Computed values

At the GGA-PBEsol level, ReMoS3Se (P3m1) shows a net spin moment of 0.00 μB per atom.